compound, symmetry, method, shear elastic modulus [GPa], E-modulus [GPa], negative ratio of transverse to axial strain, theoretical density [g cm⁻³], modulus of hydrostatic compression [GPa], A^U
RbPt2S3, "R-3m, No. 166", DFT (r2SCAN), 17.1, 44.2, 0.30, 6.47, 31.5, 3.0
LaScPd2Zn2, P-3m1, DFT (r2SCAN), 19.0, 53.1, 0.40, 7.37, 82.2, 0.60
Hf7N8, "P-1, No. 2", DFT (r2SCAN), 170, 415, 0.22, 12.4, 250, 0.12
BaSn3Te4, "Cmmm, No. 65", r²SCAN+rVV10, 22.5, 57.1, 0.27, 5.99, 41.6, 3.8